According to DFT (PBEsol), a C monomer on Rh(111) has a distance to the nearest Rh atom (at the easiest hop's saddle) of 1.81 Å, a height above the clean surface's outermost atom (at the easiest hop's saddle) of 1.14 Å, a Bader charge (at the easiest hop's saddle) of -0.34 e and a magnitude of its Hirshfeld spin moment (at the easiest hop's saddle) of 0.00 μB.